Calculated properties

Task: estimate the r²SCAN result for Pd-site Ag in orthorhombic Ni1 Pd1 Si2 [Pmn2₁, orthorhombic] (1 in every 8 substituted).
Answer: mean density of states in a window of roughly ±0.4 eV centred on E_F 0.290 states/eV per atom

Q: What does AM05 give for Hf-site Zr (site 1 of 3) in rhombohedral C2 Hf3 N2 Ti1 [R3m, rhombohedral] (dopant: Zr, 8.33%)?
A: The mean density of states in a window of roughly ±0.4 eV centred on E_F is 0.260 states/eV per atom.

Task: estimate the BLYP result for tetragonal Hf1 O6 Ru1 Sr2 [I4/m, tetragonal].
Answer: mean density of states in a window of roughly ±0.4 eV centred on E_F 0.291 states/eV per atom, electron spin polarization in an energy window around E_F -63.94 % and highest spin magnetic moment among all atomic sites 1.330 μ_B

Q: What does MS2 give for a neutral H interstitial in rhombohedral Ga2 N1 P1 [R3m, rhombohedral] (28 atoms/cell) (remark: doubtful)?
A: The mean density of states in a window of roughly ±0.4 eV centred on E_F is 0.088 states/eV per atom.

Q: What does GGA-PBEsol give for a neutral Ge vacancy (5-fold site) in tetragonal Be2 Ca1 Ge2 [P4/nmm, tetragonal] (30 atoms/cell)?
A: The mean density of states in a window of roughly ±0.4 eV centred on E_F is 0.166 states/eV per atom.

Task: estimate the GGA-PBEsol result for Hf6TaC7 [C2/m].
Answer: mean density of states in a window of roughly ±0.4 eV centred on E_F 0.179 states/eV per atom

Q: What does revPBE give for Te substituting for As in Ga3AsSb2 [P3m1] (1 in 4)?
A: The mean density of states in a window of roughly ±0.4 eV centred on E_F is 0.128 states/eV per atom.

Task: estimate the LDA result for neutral antisite Nb on the W sublattice in hexagonal Al1 C1 Nb1 W1 [P6̄m2, hexagonal] (32 atoms/cell).
Answer: mean density of states in a window of roughly ±0.4 eV centred on E_F 0.426 states/eV per atom

Task: estimate the rev-vdW-DF2 result for Si-site P (site 2 of 6) in rhombohedral Ge1 Si3 Sn1 [R3m, rhombohedral] (1 in every 18 substituted) (remark: doubtful).
Answer: mean density of states in a window of roughly ±0.4 eV centred on E_F 0.138 states/eV per atom

Task: estimate the GGA-PBEsol result for a neutral C vacancy (next to 3 Nb and 3 Ta) in Ta2NbC3 [P-3m1] (24-atom cell).
Answer: mean density of states in a window of roughly ±0.4 eV centred on E_F 0.358 states/eV per atom

Task: estimate the GGA-PBE result for a neutral C vacancy in rhombohedral C1 Cr1 N1 Ti1 [R3m, rhombohedral] (28 atoms/cell) (remark: not the ground state).
Answer: mean density of states in a window of roughly ±0.4 eV centred on E_F 0.582 states/eV per atom, electron spin polarization in an energy window around E_F 34.48 %, total spin moment m_s of the cell 12.63 μ_B and highest spin magnetic moment among all atomic sites 1.875 μ_B

Q: What does BLYP give for orthorhombic Ge2 Nb1 Si2 Ta1 Ti2 [Pmm2, orthorhombic]?
A: The mean density of states in a window of roughly ±0.4 eV centred on E_F is 0.499 states/eV per atom.